DFT results

Cd4Zn2Se5Te (Cm) by PBEsol => formation enthalpy -0.54 eV atom⁻¹
CdHgS2 (I-42d) by mTASK => calculated max. energy gap near E_F 1.557 eV, calculated energy gap between occupied and unoccupied states 1.557 eV
RbTlCdSe2 (C2/m), As substituting for Se (3-fold site), 1 in 12 by PET-OMat-S (machine-learned potential) => substitution energy E_sub 1.97 eV
BaCaNi (P21/m) by r2SCAN => calculated band gap 0.00 eV
dihafnium nitride (No. 58), (010) slab, 5.4 Å film by PBEsol => surface energy γ 2.70 J/m²
Hf4RuRh3 (I4/mmm), (100) surface, 9.0 Å film by r2SCAN => surface energy γ 1.73 J/m²
Ru7Ti2Ta3 (No. 164) by PET-OMat-S (machine-learned potential) => compression modulus 230 GPa
Sc4SSe5 (No. 12) by PBEsol => mean density of states in a window of roughly ±0.4 eV centred on E_F 0.181 states/eV per atom